{"compound": "Hf₆RuGa₂", "space_group": "P6̄2m", "system": "neutral Hf_{Ga} center, 27-site supercell", "method": "DFT-PBEsol", "density of states within about 0.4 eV of the Fermi level [states/eV per atom]": 0.929}
{"compound": "IrO₃ (iridium trioxide)", "space_group": "R3̄c", "method": "v2-sregTM", "density of states within about 0.4 eV of the Fermi level [states/eV per atom]": 0.546}
{"compound": "TaSe₄", "space_group": "C2/c", "system": "neutral Arᵢ center, 30-site supercell", "method": "DFT-HSE06", "density of states within about 0.4 eV of the Fermi level [states/eV per atom]": 0.170}
{"compound": "TaW₇", "space_group": "P4/mmm", "system": "Nb_{Ta} center, on 1 of 4 sublattice sites", "method": "DFT-HSE06", "density of states within about 0.4 eV of the Fermi level [states/eV per atom]": 0.293}
{"compound": "LiZrCu2Au2", "space_group": "Imm2", "method": "DFT-PBEsol", "density of states within about 0.4 eV of the Fermi level [states/eV per atom]": 0.569}
{"compound": "MoCoNiSi3", "space_group": "Pm", "method": "WC", "density of states within about 0.4 eV of the Fermi level [states/eV per atom]": 0.512}
{"compound": "Ti₃Zn₃N", "space_group": "Fd3̄m", "system": "Cd_{Zn} center (12-fold site), on 1 of 12 sublattice sites", "method": "DFT-r2SCAN", "density of states within about 0.4 eV of the Fermi level [states/eV per atom]": 0.681}
{"compound": "Co₅Ge", "space_group": "Cmmm", "method": "HSE12", "density of states within about 0.4 eV of the Fermi level [states/eV per atom]": 0.299, "spin polarisation near the Fermi level [%]": -26.56, "largest spin moment on one atom [μB]": 1.857}
{"compound": "La₃Cu", "space_group": "Pnma", "system": "Lu_{La} center (15-fold site), on 1 of 24 sublattice sites", "method": "r2SCAN+SOC", "density of states within about 0.4 eV of the Fermi level [states/eV per atom]": 1.164}
{"compound": "HfWZn₄", "space_group": "F4̄3m", "method": "DFT-r2SCAN", "remark": "doubtful: the average over energy may be far from the value at the Fermi level itself, and can even change the other way", "density of states within about 0.4 eV of the Fermi level [states/eV per atom]": 0.567}
{"compound": "Zr₄Ti₂NbBi", "space_group": "Amm2", "method": "DFT-HSE06", "density of states within about 0.4 eV of the Fermi level [states/eV per atom]": 0.714, "shear modulus (Hill average) [GPa]": 34.71, "Young's modulus (Hill average) [GPa]": 94.07, "highest zone-centre vibration of the computed cell [cm⁻¹]": 246.7, "Poisson's ratio (Hill average)": 0.355, "longitudinal speed of sound in a polycrystal [km/s]": 4.540}
{"compound": "TaMo3CN3", "space_group": "P3m1", "system": "Cl substituting for C, 1 in 4", "method": "revTPSS", "remark": "doubtful: the average over energy may be far from the value at the Fermi level itself, and can even change the other way", "density of states within about 0.4 eV of the Fermi level [states/eV per atom]": 0.370}
{"compound": "Hf2Ti5N7", "space_group": "R-3m", "system": "P substituting for N (site 4 of 4), 4.76% P", "method": "DFT-HSE06", "density of states within about 0.4 eV of the Fermi level [states/eV per atom]": 0.297}
{"compound": "La₂ScPt₃Si₄", "space_group": "P4̄m2", "system": "neutral v_{La} center, 30-site supercell", "method": "HSE12", "density of states within about 0.4 eV of the Fermi level [states/eV per atom]": 0.349}
{"compound": "MnFe₂Co₄Pd₂", "space_group": "P3m1", "system": "Ni_{Pd} center (site 2 of 2), doped with 25% nickel", "method": "DFT (LDA)", "density of states within about 0.4 eV of the Fermi level [states/eV per atom]": 1.326, "spin polarisation near the Fermi level [%]": -38.03, "net spin moment of the cell [μB]": 31.43, "largest spin moment on one atom [μB]": 2.873}
{"compound": "Hf₃S₅Te", "space_group": "P3m1", "system": "As_{S} center (site 3 of 5), on 1 of 20 sublattice sites", "method": "rVV10", "density of states within about 0.4 eV of the Fermi level [states/eV per atom]": 0.208}
{"compound": "Cu₉Zn₂Ge", "space_group": "P4/mmm", "method": "DFT-HSE06", "density of states within about 0.4 eV of the Fermi level [states/eV per atom]": 0.219}
{"compound": "Mo₂As₂P", "space_group": "Cm", "method": "r2SCAN-L", "density of states within about 0.4 eV of the Fermi level [states/eV per atom]": 0.425}
{"compound": "AgCu3Al2", "space_group": "P3m1", "system": "neutral Cu vacancy (site 3 of 3), 54-atom cell", "method": "DFT (LDA)", "density of states within about 0.4 eV of the Fermi level [states/eV per atom]": 0.300}
{"compound": "tau-manganese aluminum", "system": "Nb_{Al} center, doped with 25% niobium", "method": "DFT-HSE06", "density of states within about 0.4 eV of the Fermi level [states/eV per atom]": 0.337, "spin polarisation near the Fermi level [%]": -0.01, "net spin moment of the cell [μB]": 12.7, "largest spin moment on one atom [μB]": 3.882}
{"compound": "ordered Ge₂.₅Si₄.₅C", "space_group": "Pmm2", "system": "neutral v_{Ge} center (next to 2 C and 2 Si), 32-site supercell", "method": "DFT-PBEsol", "density of states within about 0.4 eV of the Fermi level [states/eV per atom]": 0.149}
{"compound": "Nb₂MnPd", "space_group": "P4/mmm", "system": "Pt_{Pd} center, on 1 of 8 sublattice sites", "method": "DFT-r2SCAN", "density of states within about 0.4 eV of the Fermi level [states/eV per atom]": 0.707}
{"compound": "ordered Sr₀.₅Ca₀.₅NbO₃", "space_group": "I4̄2m", "system": "Bi_{Ca} center, on 1 of 4 sublattice sites", "method": "HSEsol", "density of states within about 0.4 eV of the Fermi level [states/eV per atom]": 0.236}
{"compound": "Mg3Y3Cu2Ga", "space_group": "P-62m", "system": "Cd substituting for Mg, 1 in 9", "method": "WC", "density of states within about 0.4 eV of the Fermi level [states/eV per atom]": 0.721}
{"compound": "Co2NiCuAl4", "space_group": "Amm2", "method": "TM", "density of states within about 0.4 eV of the Fermi level [states/eV per atom]": 0.490}
{"compound": "Cu₃AsS₄", "space_group": "P4̄3m", "system": "Sc_{Cu} center, on 1 of 12 sublattice sites", "method": "DFT (LDA)", "density of states within about 0.4 eV of the Fermi level [states/eV per atom]": 0.377}
{"compound": "MoAl2", "space_group": "Cmcm", "system": "neutral Al-on-Mo antisite, 36-atom cell", "method": "DFT (LDA)", "density of states within about 0.4 eV of the Fermi level [states/eV per atom]": 0.272}
{"compound": "V₇Ru", "space_group": "Im3̄m", "system": "neutral Va_{V} center (next to 8 V), 32-site supercell", "method": "r2SCAN+SOC", "density of states within about 0.4 eV of the Fermi level [states/eV per atom]": 1.184}
{"compound": "WPd₂", "space_group": "I4/mmm", "system": "Mo_{W} center, doped with 20% molybdenum", "method": "DFT-PBEsol", "density of states within about 0.4 eV of the Fermi level [states/eV per atom]": 0.709}
{"compound": "anti-NiAs-type niobium nitride", "system": "Re_{Nb} center, on 1 of 18 sublattice sites", "method": "TASK", "density of states within about 0.4 eV of the Fermi level [states/eV per atom]": 0.137}
{"compound": "Cu5AlP", "space_group": "P4/mmm", "system": "Se substituting for P, 1 in 4", "method": "DFT-r2SCAN", "density of states within about 0.4 eV of the Fermi level [states/eV per atom]": 0.310}
{"compound": "La₂Cu₂O₅", "space_group": "Pbam", "system": "Zr_{Cu} center, on 1 of 8 sublattice sites", "method": "DFT-HSE06", "density of states within about 0.4 eV of the Fermi level [states/eV per atom]": 0.154}